Simulation summary

We ran optB88-vdW//r2SCAN+rVV10 on the reaction O-[C5H13O2Si]* + Hf(OtBu)4 → O-Hf(OtBu)3* + [C5H13O2Si]OtBu* (Hf(OtBu)4 = tetrakis(tert-butoxo)hafnium) at a full inhibitor layer of trimethoxy(propyl)silane (bound by Si(nPr)(OMe)3 + H* → SiC5H13O2* + CH4O; 2.5 per nm²), less one molecule per cell, on amorphous HfO2 surface bearing 6.7 OH groups per nm² (1.19 nm² cell) (remark: not checked against measurements; one patch of a glass that a learned potential made) and found that its final-state energy with products adsorbed, relative to reactants at infinite separation is 0.24 eV.
We ran rev-vdW-DF2 on AlHF* → AlH* + F* on Al/Co-terminated CoAl(110) (remark: this method puts whole depositions too far uphill) and found that its ΔrE for separately adsorbed species is 1.44 eV.
We ran RPBE//rev-vdW-DF2 on COH* → OH* + C* on Co(0001) (remark: not checked against measurements) and found that its ΔrE for separately adsorbed species is 0.30 eV.
We ran optB88-vdW//rev-vdW-DF2 on the reaction SiHCH3* → SiCH3* + H* on Ru(0001) (remark: not checked against measurements; a bond is so stretched that an adsorbate may be little more than its pieces) and found that its ΔrE for separately adsorbed species is -0.12 eV.
We ran r2SCAN+rVV10 on the reaction O-SiPh(OMe)2* + H → O-SiPh(OMe)* + MeOH (ligand's removal by a hydrogen atom; following O-H* + SiPh(OMe)3 → O-SiPh(OMe)2* + MeOH; the grafted Si is bonded to one O of the surface) on hydroxylated α-cristobalite SiO2(101) with 4.9 single silanols per nm² (1.63 nm² cell) (remark: not checked against measurements) and found that its E(separated products) − E(separated reactants) is 0.98 eV.
When the surface reaction Al(C2H5)(ads) + H(ads) → Al(ads) + C2H6(ads) on Al/Ir-terminated IrAl(110) is calculated with r2SCAN+rVV10//rev-vdW-DF2 (remark: this method puts whole depositions too far uphill), the ΔrE for separately adsorbed species is 0.95 eV.
When the loss of one H atom from adsorbed CH3NH to the Mo(111) surface, leaving CH2NH* and H* is calculated with optB88-vdW//rev-vdW-DF2 (remark: not checked against measurements), the ΔrE for separately adsorbed species is -0.15 eV.
When the reaction NHN* → N2* + H* on W(110) is calculated with rev-vdW-DF2 (remark: not checked against measurements), the ΔrE for separately adsorbed species is -0.36 eV.
We ran RPBE//rev-vdW-DF2 on the surface reaction AlH(acac)(ads) → AlH(ads) + acac(ads) on Al/Sc-terminated Al3Sc(111) (acac: acetylacetonate) (remark: this method puts whole depositions too far uphill) and found that its ΔrE for separately adsorbed species is 0.56 eV.
We ran rev-vdW-DF2 on the reaction Si3H8* → SiH3SiH2* + SiH3* on Ru/Si-terminated CsCl-type RuSi(110) (remark: not checked against measurements; an adsorbate has partly split; a bond is so stretched that an adsorbate may be little more than its pieces) and found that its ΔrE for separately adsorbed species is -0.01 eV.
When the elementary step Ni(PF3)4* + * → Ni(PF3)3* + PF3* on Si-terminated NiSi2(111) is calculated with r2SCAN+rVV10//rev-vdW-DF2 (remark: this method puts whole depositions too far uphill), the ΔrE for separately adsorbed species is 0.00 eV.
When the reaction H* + H* → H2(g) (recombinative desorption) at the two atoms of one dimer (Si-H and Si-H) on otherwise clean Si0.5Ge0.5(001)-2×1 (2.46 nm² cell) is calculated with rev-vdW-DF2//r2SCAN+rVV10 (remark: not checked against measurements; one random arrangement of the alloy), the reaction energy ΔEr to the isolated products is 1.71 eV, the E_rxn, adsorbed final state, no desorption is 1.65 eV and the energy cost of desorbing the gaseous product from the surface is 0.06 eV.
When the reaction O-[C3H9Si]* + HfCl4 → O-HfCl3* + [C3H9Si]Cl at a full inhibitor layer of (dimethylamino)trimethylsilane (bound by SiMe3(NMe2) + H* → SiC3H9* + C2H7N; 2.8 per nm²) on Cu2O(100) surface bearing 5.6 bridging OH groups per nm², representing the native oxide of copper (1.43 nm² cell) is calculated with r2SCAN+rVV10 (remark: not checked against measurements; other bonds change too), the final-state energy with products adsorbed, relative to reactants at infinite separation is 0.97 eV and the E(separated products) − E(separated reactants) is -0.33 eV.
We ran r2SCAN+rVV10 on the reaction Cl* + H* → HCl(g) (recombinative desorption) at neighbouring atoms of two dimers in one row (Si-Cl and Si-H) on otherwise uncovered Si(001)-2×1 surface, one Ga atom buried just below the reacting site (2.36 nm² cell) (remark: not checked against measurements) and found that its reaction energy ΔEr to the isolated products is 2.76 eV.
We ran r2SCAN+rVV10//rev-vdW-DF2 on the CH3CH(CH2)NC + O → CH3C(CH2)NC + OH reaction with all species adsorbed on Ni(111) (remark: not checked against measurements) and found that its ΔrE for separately adsorbed species is -0.40 eV.
When bond cleavage in Mo(NH)Br3* yielding MoNBr3* and H* on the Mo/N-terminated (001) facet of β-phase Mo2N is calculated with RPBE//rev-vdW-DF2 (remark: this method puts whole depositions too far uphill; the program warned about an electronic state), the ΔrE for separately adsorbed species is -0.13 eV.
When the etch step (*Si)SiF3 + F(g) → *Si• + SiF4(g) (F• breaking the last Si-Si back bond; once the site has reacted with 2 HF) on Si(111), with one H on each top Si atom (1.15 nm² cell) is calculated with rev-vdW-DF2//r2SCAN+rVV10 (remark: not checked against measurements; its electronic state is in doubt), the energy of reaction between the separated reactants and the separated products is -4.69 eV, the reaction energy from the separated reactants to the adsorbed products, before desorption is -4.94 eV and the desorption energy of the gaseous reaction product is 0.25 eV.
We ran rev-vdW-DF2 on the formation of dmap* and SiCl3* from SiCl3OCH(CH2N(CH3)2)(CH3)* on the NiSi(111) surface terminated by Ni and Si (dmap: 1-dimethylamino-2-propoxide) (remark: not checked against measurements) and found that its ΔrE for separately adsorbed species is -0.82 eV.
When the reaction Me-amd* + H2O2* → HMe-amd* + OOH* on Rh(111) (HMe-amd: N,N'-dimethylacetamidine, Me-amd: N,N'-dimethylacetamidinate) is calculated with rev-vdW-DF2 (remark: not checked against measurements; a bond is so stretched that an adsorbate may be little more than its pieces), the ΔrE for separately adsorbed species is -0.21 eV.
When the reaction CH2CHC* → CHCHC* + H* on Co/Si-terminated CoSi(100) is calculated with RPBE//rev-vdW-DF2 (remark: not checked against measurements), the ΔrE for separately adsorbed species is 0.27 eV.
When MoO2Cl2* + SiCl3* -> MoO2Cl* + SiCl4* on Si-terminated tetragonal MoSi2 (112) is calculated with r2SCAN+rVV10//rev-vdW-DF2 (remark: this method puts whole depositions too far uphill; the surface itself rearranges), the ΔrE for separately adsorbed species is 0.26 eV.
We ran r2SCAN+rVV10 on the reaction InCp → C5H4In* + H* (by C-H scission, with the H going to the surface's N; InCp = (cyclopentadienyl)indium) on clean TiN(100) (1.16 nm² cell) (remark: not checked against measurements; its electronic state is in doubt) and found that its final-state energy with products adsorbed, relative to reactants at infinite separation is 0.18 eV.
When the surface reaction MoBr(ads) → Mo(ads) + Br(ads) on Si-terminated Mo3Si(110) is calculated with RPBE//rev-vdW-DF2 (remark: this method puts whole depositions too far uphill), the ΔrE for separately adsorbed species is 1.00 eV.
When the reaction CH3C(CH)NH2* → CH3C(CH)NH* + H* on Si-terminated CoSi2(111) is calculated with r2SCAN+rVV10//rev-vdW-DF2 (remark: not checked against measurements), the ΔrE for separately adsorbed species is -0.74 eV.
When the reaction Si-F + H2 → Si-H + HF of one molecule with one Si-F bond in Si36F8O68 model of FSG (SiOF) containing 7 atom % F (at one 1.58 Å bond picked as typical, with the attacked Si bonded to F at 1.58, O at 1.60, O at 1.61 and O at 1.61 Å, and the leaving F to 1 Si) is calculated with PBE0-D3(BJ) on r2SCAN+rVV10 geometries (remark: the same calculation in r2SCAN+rVV10 missed its lab check on reaction energies; the glass is a bond-switching model), the energy change on reaction (starting from the free gas and the empty glass, by-product lost to the gas phase, negative if energetically favoured) is 1.28 eV.
When the reaction CpH* → (Cp)* + H* on Si-terminated TiSi(210) (axes b < c < a) is calculated with optB88-vdW//rev-vdW-DF2 (remark: not checked against measurements), the ΔrE for separately adsorbed species is -0.71 eV.
We ran rev-vdW-DF2 on bond scission in adsorbed SiI2OC(CH3)(CHC(CH3)(O)) yielding the adsorbates SiIOC(CH3)(CHC(CH3)(O)) and I on the Si-terminated (011) facet of IrSi (cell edges b < a < c) (remark: not checked against measurements) and found that its ΔrE for separately adsorbed species is -0.69 eV.
We ran r2SCAN+rVV10 on the reaction Ge-H* + GeCl4 → Ge-Cl* + GeHCl3 on Ge(100)-(2×1) with two H per dimer, one on each dimer atom (1.28 nm² cell) (remark: not checked against measurements) and found that its final-state energy with products adsorbed, relative to reactants at infinite separation is -0.60 eV, its E(separated products) − E(separated reactants) is -0.25 eV and its reaction energy for desorption of the gaseous product is 0.34 eV.
When the reaction MoCl5 → MoCl4* + Cl* at a full inhibitor layer of aniline (bound by aniline → C6H6N* + ½ H2; 4.3 per nm²) on clean NiAl(110) (0.92 nm² cell) is calculated with optB88-vdW//r2SCAN+rVV10 (remark: not checked against measurements; the inhibitors move aside, over an unknown barrier), the final-state energy with products adsorbed, relative to reactants at infinite separation is -0.61 eV.
When the reaction Si(CH3)(N(C(CH3)(NCH3))(CH3))* → Me-amd* + SiCH3* on Cu(111) (Me-amd: N,N'-dimethylacetamidinate) is calculated with r2SCAN+rVV10//rev-vdW-DF2 (remark: not checked against measurements), the ΔrE for separately adsorbed species is 0.17 eV.
When F atom transfer from adsorbed SiH2F2 to the Si-terminated NbSi2(10-12) surface, leaving SiH2F* is calculated with optB88-vdW//rev-vdW-DF2 (remark: not checked against measurements), the ΔrE for separately adsorbed species is -0.03 eV.
We ran r2SCAN+rVV10 on the reaction Mo(C6H6)2 → Mo(C6H6)* + C6H6 at a full inhibitor layer of (dimethylamino)trimethylsilane (bound by SiMe3(NMe2) + H* → SiC3H9* + C2H7N; 2.7 per nm²), less one molecule per cell, on amorphous Al2O3 surface bearing 7.2 OH groups per nm² (1.11 nm² cell) (remark: not checked against measurements; a structure isn't fully relaxed; one patch of a glass that a learned potential made; the slab has a lower form) and found that its E(separated products) − E(separated reactants) is 1.31 eV.